Calculated properties

[r²SCAN + T-matrix and Boltzmann transport] 4H-carborundum [P6_3mc], substitutional Au impurity at the Si site, 4H phase, Si h-site, charge q = 0, 3 unpaired spins, defect density 1e20 cm⁻³, isotropic average (remark: this method missed its lab check; leaves out scattering by the defect's spin or reorientation): decrease in the lattice contribution to the thermal conductivity at 300 K = 68 %, extra thermal resistivity at T = 300 K = 4.9 m K/kW